Simulation summary

Crystal & Space group & System & Method & Remark & Result \\
\hline
TiN & Fm-3m & under a constant hydrostatic pressure of 8 GPa, in tension along [100], other stresses relaxed, stress and strain counted from the hydrostatic state & PBEsol & - & true tensile stress σ at ε = 1% 6.57 GPa; true tensile stress σ at ε = 2.5% 15.0 GPa; true tensile stress σ at ε = 5% 25.9 GPa; true tensile stress σ at ε = 7.5% 33.8 GPa \\
CdTe (cadmium(II) telluride) & F$\bar{4}$3m, No. 216 & in tension along [111], other stresses relaxed & RPBE & - & true tensile stress σ at ε = 1% 0.44 GPa; true tensile stress σ at ε = 2.5% 1.10 GPa; true tensile stress σ at ε = 5% 2.16 GPa; true tensile stress σ at ε = 7.5% 3.10 GPa; true tensile stress σ at ε = 10% 3.82 GPa; true tensile stress σ at ε = 12.5% 4.14 GPa \\
Ge & Fd-3m & in tension along [111], other stresses relaxed & r²SCAN & - & true tensile stress σ at ε = 15% 14.2 GPa; true tensile stress σ at ε = 17.5% 14.5 GPa; true tensile stress σ at ε = 20% 14.2 GPa; true tensile stress σ at ε = 22.5% 12.9 GPa \\
Si (elemental silicon) & Fd$\bar{3}$m, No. 227 & in tension along [221], other stresses relaxed & PBEsol & - & true tensile stress σ at ε = 1% 1.65 GPa; true tensile stress σ at ε = 2.5% 4.04 GPa; true tensile stress σ at ε = 5% 7.71 GPa; true tensile stress σ at ε = 7.5% 11.0 GPa; true tensile stress σ at ε = 10% 13.7 GPa; true tensile stress σ at ε = 12.5% 15.9 GPa \\
GaN (gallium(III) nitride) & P6$_3$mc, No. 186 & wurtzite structure, under a constant hydrostatic pressure of 8 GPa, in tension along [0001], other stresses relaxed, stress and strain counted from the hydrostatic state & PBEsol & - & true tensile stress σ at ε = 1% 3.68 GPa; true tensile stress σ at ε = 2.5% 9.23 GPa; true tensile stress σ at ε = 5% 18.4 GPa; true tensile stress σ at ε = 7.5% 26.8 GPa; true tensile stress σ at ε = 10% 34.3 GPa; true tensile stress σ at ε = 12.5% 40.1 GPa \\
CoSi$_2$ (cobalt disilicide) & Fm$\bar{3}$m, No. 225 & fluorite-type structure, under a constant hydrostatic pressure of 4 GPa, in tension along [100], other stresses relaxed, stress and strain counted from the hydrostatic state & r²SCAN & run without spin, though a magnetic state lies lower at the highest stress; past the first instability in r2SCAN & true tensile stress σ at ε = 15% 16.6 GPa; true tensile stress σ at ε = 17.5% 18.6 GPa; true tensile stress σ at ε = 20% 21.1 GPa; true tensile stress σ at ε = 22.5% 24.2 GPa; true tensile stress σ at ε = 25% 27.2 GPa; true tensile stress σ at ε = 27.5% 30.1 GPa \\
TaN (tantalum mononitride) & P$\bar{6}$m2, No. 187 & WC-type structure, in tension along [10-10], other stresses relaxed & r²SCAN & - & true tensile stress σ at ε = 15% 62.7 GPa; true tensile stress σ at ε = 17.5% 66.3 GPa; true tensile stress σ at ε = 20% 66.9 GPa; true tensile stress σ at ε = 22.5% 65.5 GPa \\
InP & F-43m & in tension along [210], other stresses relaxed & RPBE & - & true tensile stress σ at ε = 1% 0.68 GPa; true tensile stress σ at ε = 2.5% 1.71 GPa; true tensile stress σ at ε = 5% 3.38 GPa; true tensile stress σ at ε = 7.5% 4.93 GPa; true tensile stress σ at ε = 10% 6.38 GPa; true tensile stress σ at ε = 12.5% 7.63 GPa \\
Cu (copper) & Fm$\bar{3}$m, No. 225 & in tension along [100], other stresses relaxed & r²SCAN & past the first instability in r2SCAN & true tensile stress σ at ε = 35% 27.8 GPa; true tensile stress σ at ε = 37.5% 27.9 GPa; true tensile stress σ at ε = 40% 27.8 GPa; true tensile stress σ at ε = 42.5% 27.4 GPa; true tensile stress σ at ε = 45% 26.8 GPa \\
MoSi$_2$ (moly disilicide) & I4/mmm, No. 139 & C11b structure, in uniaxial strain normal to (110), lateral lattice held & RPBE & - & true tensile stress σ at ε = 1.2% 4.89 GPa; true tensile stress σ at ε = 3% 11.4 GPa; true tensile stress σ at ε = 6% 20.2 GPa; true tensile stress σ at ε = 9% 26.7 GPa \\
NiAl & Pm-3m & in tension along [100], other stresses relaxed & RPBE & past the first instability in r2SCAN & true tensile stress σ at ε = 40% 27.5 GPa; true tensile stress σ at ε = 42.5% 29.6 GPa; true tensile stress σ at ε = 45% 31.5 GPa; true tensile stress σ at ε = 47.5% 33.0 GPa; true tensile stress σ at ε = 50% 34.2 GPa; true tensile stress σ at ε = 52.5% 35.1 GPa \\
Ru (ruthenium metal) & Fm$\bar{3}$m, No. 225 & in tension along [111], other stresses relaxed & r²SCAN & past the first instability in r2SCAN & true tensile stress σ at ε = 20% 52.0 GPa; true tensile stress σ at ε = 22.5% 51.0 GPa; true tensile stress σ at ε = 25% 49.3 GPa \\
Ta & Im-3m & in tension along [210], other stresses relaxed & r²SCAN & - & true tensile stress σ at ε = 1% 1.60 GPa; true tensile stress σ at ε = 2.5% 4.11 GPa; true tensile stress σ at ε = 5% 7.87 GPa; true tensile stress σ at ε = 7.5% 10.8 GPa; true tensile stress σ at ε = 10% 12.3 GPa; true tensile stress σ at ε = 12.5% 14.3 GPa \\
GaAs (gallium(III) arsenide) & F$\bar{4}$3m, No. 216 & ordered alloy with P substituting for 1 of 8 As atoms, neutral Ga8As7P cell of symmetry F-43m, in tension along [111], other stresses relaxed & r²SCAN & - & true tensile stress σ at ε = 1% 1.44 GPa; true tensile stress σ at ε = 2.5% 3.49 GPa; true tensile stress σ at ε = 5% 6.64 GPa; true tensile stress σ at ε = 7.5% 9.34 GPa; true tensile stress σ at ε = 10% 11.5 GPa; true tensile stress σ at ε = 12.5% 12.9 GPa \\
AlN & P63mc & ordered alloy with In on 1 of 8 Al sites, wurtzite structure, neutral Al7InN8 cell of symmetry P3m1, in tension along [0001], other stresses relaxed & r²SCAN & - & true tensile stress σ at ε = 14% 36.6 GPa; true tensile stress σ at ε = 15% 36.5 GPa \\
BAs (boron monoarsenide) & F$\bar{4}$3m, No. 216 & in tension along [100], other stresses relaxed & RPBE & - & true tensile stress σ at ε = 1% 2.38 GPa; true tensile stress σ at ε = 2.5% 5.93 GPa; true tensile stress σ at ε = 5% 11.8 GPa; true tensile stress σ at ε = 7.5% 17.4 GPa; true tensile stress σ at ε = 10% 22.7 GPa; true tensile stress σ at ε = 12.5% 27.6 GPa \\